compound & space group & case & theory & electron work function [eV] \\
\hline
Zr4N3 & I4/mmm & (100) surface, 11.4 Å film & HSEsol & 2.7 \\